Within LDA, ordered Al₀.₇₅Ga₀.₂₅N [Pm] is found to have an average volume per atom of 10.4 Å3/atom.
Neutral vanadium on the iron site in V₂FePd [P4/mmm] (calculated in a cell of 32 atoms) was studied in PW91, where its DOS near EF (about ±0.4 eV) equals 1.149 states/eV per atom.
Within LDA, the (010) face of K₂AgTaS₄ [Fddd] (13.5-Å-thick slab) is found to have a computed direct band gap of 1.870 eV.
The (100) surface of Cu4Al3 [C2/m] (8.4 Å film) was studied in PBEsol, where its surface energy σ equals 1.53 J/m^2.
Within PBEsol, the (100) face of Ti₃CN₂ [C2/m] (4.5-Å-thick slab) is found to have an E_vac − EF of 3.82 eV.
The point defect Cl_Se (4-fold site) in potassium tetraselenoantimonate [R3c] (1 out of 16) was studied in PBEsol, where its substitution energy E_sub equals -1.03 eV.
Within MS2, TiO2 [P42/nmc] is found to have a computed band-gap energy of 2.84 eV. Experiment gives TiO2 (anatase, I41/amd) a band gap of 3.2 eV (bulk).
The (100) surface of rutile GeO2 [P42/mnm] (9.0 Å film) was studied in HSE06, where its ionisation energy equals 9.80 eV.